Computed values

Compound & Functional & Remark & Result \\
\hline
gas-phase reaction CH3CH(CH3)NHCCH → CH3CHCH3 + CHCNH & PBE0-D3(BJ) & not checked against measurements & enthalpy change for the reaction at 298 K 265.4 kJ mol⁻¹; entropy of reaction at 298 K and 1 bar 191 J/(mol K) \\
gas-phase ligand exchange Al(CH3)2Cl + AlCl3 → Al(CH3)Cl2 + Al(CH3)Cl2 & r2SCAN-D4//ωB97X-D3(BJ) & not checked against measurements & molar reaction enthalpy ΔrH at T = 298 K -18.2 kJ mol⁻¹ \\
gas-phase reaction TeHI → Te + HI & PBE0-D3(BJ) & not checked against measurements; spin-orbit coupling is treated only roughly & ΔH(298 K) of reaction 147.5 kJ mol⁻¹; entropy of reaction at 298 K and 1 bar 97 J/(mol K) \\
gas-phase reaction Al(OtBu)3 → Al(OH)(OtBu)2 + Me2C=CH2 & CCSD(T)//PBE0-D3(BJ) & not checked against measurements & ΔH(298 K) of reaction 59.3 kJ mol⁻¹ \\